Formula	Space group	Method	Remark	Result
triclinic VSF	P-1, No. 2	r²SCAN+rVV10	the magnetic order is undecided	maximum on-site magnetic moment 1.68 Bohr magnetons; magnetic polarization J 0.52 T; magnetic energy difference ΔE = E_other − EFM (lowest-energy other order) 2.7 meV per magnetic atom
monoclinic CuB2O4	C2/c, No. 15	r²SCAN+U	-	maximum on-site magnetic moment 0.74 Bohr magnetons; magnetic polarization J 0.00 T; magnetic energy difference ΔE = E_other − EFM (lowest-energy other order) -9 meV per magnetic atom
monoclinic V3(PO4)2	C2/m, No. 12	DFT-r2SCAN	-	maximum on-site magnetic moment 2.14 Bohr magnetons; magnetic polarization J 0.00 T; magnetic energy difference ΔE = E_other − EFM (lowest-energy other order) -325 meV per magnetic atom
triclinic IrWO5	P-1, No. 2	r²SCAN+rVV10	the magnetic order is undecided	maximum on-site magnetic moment 0.20 Bohr magnetons; magnetic polarization J 0.01 T; abs((N_↑ − N_↓)/(N_↑ + N_↓)) at EF 11 %; magnetic energy difference ΔE = E_other − EFM (lowest-energy other order) 1 meV per magnetic atom